## Ba3GaN3HF (space group P-1)
r²SCAN results
cell volume per atom: 18 Å3/atom

## LiAl2NbN4 (space group P2_1)
r²SCAN results
cell volume per atom: 11 Å3/atom

## ZnGa2O4 (space group R-3)
r²SCAN results
cell volume per atom: 13 Å3/atom

## V3AlC2 (space group P6_3/mmc)
r²SCAN results
cell volume per atom: 11 Å3/atom